Simulation summary

When the (11$\bar{2}$0) surface of S1 Sc2 Si1 in R$\bar{3}$m (slab thickness = 9.2 Å) is calculated with r²SCAN, the DOS within ~0.2 eV of E$_{F}$ is 0.576 states/eV per atom.
When the (10$\bar{1}$0) surface of In2 La3 Zn1 in P$\bar{3}$m1 (slab thickness = 9.4 Å) is calculated with PBEsol, the surface energy per unit area is 0.90 J/m2.